Task: estimate the vdW-DF3-opt1 result for hexagonal Pd2Ag7 [#189].
Answer: D(E) averaged from about 0.4 eV below to about 0.4 eV above EF 0.321 states/eV per atom

Task: estimate the r2SCAN+SOC result for the (111) surface plane of cubic CuSn2 [#225] (film thickness 11.1 Å).
Answer: computed bandgap energy 0.00 eV

Task: estimate the PBEsol result for tetragonal BaCuCrAs2 [#119].
Answer: lowest optical-branch frequency at the BZ center (negative for an imaginary mode) 82.18 cm^-1

Task: estimate the PBEsol result for the (010) surface plane of monoclinic Mg2ZrO4 [#12] (film thickness 6.6 Å).
Answer: valence band maximum below the vacuum level 5.27 eV

Task: estimate the TPSS result for a substitutional Sn impurity at the Al site (next to 4 As) in tetragonal GaAl3P2As2 [#115] (1/12 substitution).
Answer: computed max. energy gap near EF 1.296 eV and computed electronic gap between occupied and empty levels 0.000 eV

Task: estimate the PET-OMat-S+D3(BJ) (machine-learned potential) result for trigonal Cs2LiAlCl6 [#164].
Answer: Voigt–Reuss–Hill shear modulus 8.89 GPa, Young's modulus (Voigt–Reuss–Hill average) 22.61 GPa, second-order elastic constant C11 31.67 GPa, second-order elastic constant C12 10.89 GPa, second-order elastic constant C13 4.14 GPa and second-order elastic constant C33 47.25 GPa

Q: What does r²SCAN give for Na substituting for Mg in Mg2Sc3MnS8 [R-3m] (1 in 4)?
A: The ΔE_sub is 1.52 eV.

Q: What does LAK give for a neutral Sn-on-Se antisite in rock-salt SnSe [Fm-3m] (32-atom cell)?
A: The total magnetic moment per cell is 0.000 μB and the largest local magnetic moment (spin contribution) is 0.000 μB.

Task: estimate the PBEsol result for orthorhombic K2Rb3AuO2Te [#25].
Answer: static dielectric constant ε0 8.4

Q: What does HSE06 give for Se substituting for Cl (next to 2 Cd and 2 Sr) in SrPbCdO2Cl2 [Cm] (1 in 8)?
A: The cell parameter a is 12.24 angstrom, the b is 3.935 angstrom, the unit-cell parameter c is 7.477 angstrom, the average nearest-neighbor distance at the 4-coordinate dopant site is 3.003 angstrom and the volume change per atom is 0.663 %.

Q: What does PBEsol give for Ti5Si3 [P63/mcm]?
A: The D(E) averaged from about 0.4 eV below to about 0.4 eV above EF is 0.697 states/eV per atom.

Q: What does PBEsol give for the (110) surface plane of monoclinic Ag8Zn2Ga [#12] (film thickness 7.8 Å)?
A: The electron work function is 4.30 eV.

Task: estimate the r²SCAN result for the (010) surface plane of monoclinic Ba2SrReO6 [#12] (film thickness 6.0 Å).
Answer: electron work function 1.99 eV

Q: What does r2SCAN+D3(BJ) give for a 2D sheet of tetragonal V3S2 [#139] (3-layer)?
A: The energy of cleavage is 0.81 J/m2.

Task: estimate the HSE06 result for the (110) surface plane of tetragonal Pd2GeSi [#99] (film thickness 4.8 Å).
Answer: electron work function 4.77 eV

Q: What does PBEsol give for the (10-10) surface plane of rhombohedral InSbTe2 [#166] (film thickness 6.4 Å)?
A: The surface energy per unit area is 0.34 J/m2.